Ga4SnO7 [Pmn21] | r2SCAN meta-GGA | bulk modulus B: 43 GPa
AlIn₃Rh₄ [P4/mmm, no. 123] | r2SCAN meta-GGA | bulk modulus B: 181 GPa